| Compound | Functional | Threshold voltage (Vt) [V] | Φ<sub>m</sub>,eff [eV] | Work of separation per unit area [J/m²] |
|---|---|---|---|---|
| TiC/HfO<sub>2</sub> (1.8 nm)/SiO<sub>2</sub> (0.7 nm) with 3 N in the oxygen plane | PBE | -0.197 | 4.01 | 6.82 |